DFT results

At the LAK level, Ge1 Pb4 Se4 Te1 in R3m, #160 shows a CBM effective mass of 0.17 m₀.
At the DFT (r2SCAN) level, F6 Fr2 Ni1 in Fm-3m, #225 ((001) biaxial strain, ε_∥ = +1.5%, ε_⊥ = 0) (remark: doubtful) shows a CBM effective mass of 5.93 m₀.
At the rSCAN level, Br1 Cl1 In2 O8 Sb4 in I4/mmm, #139 shows a CBM effective mass of 0.27 m₀.
According to r²SCAN+D3(BJ), C8H20Cl4Se2Sn in P21/c (at 0.5 GPa) has a CBM effective mass of 1.77 m₀.
At the rev-vdW-DF2 level, carbon dioxide-III shows a CBM effective mass of 0.73 m₀.
At the OFR2 level, hexagonal cadmium selenide (-1.2% [1-100] uniaxial strain) shows a CBM effective mass of 0.08 m₀. Experimentally, unstrained CdSe (wurtzite, P63mc) has an electron mass of 0.13 m_e (300 K).
According to HLE16, As1 Br2 Ca3 Cl1 in P4/mmm, #123 has a CBM effective mass of 0.64 m₀.
At the optB86b-vdW level, N-niobium pentoxide in C2/m, #12 shows a CBM effective mass of 0.65 m₀. In experiments on Nb2O5 (α), the electron mass is 4 m_e (oxygen-deficient, n-type, Seebeck effect).